{"compound": "8H-silicon carbide", "space_group": "#186", "experiment": "SiC (phase not stated): formation enthalpy = -65.3 kJ/mol (298 K, marked uncertain)", "method": "DFT (r2SCAN)", "formation energy [eV/atom]": -0.30}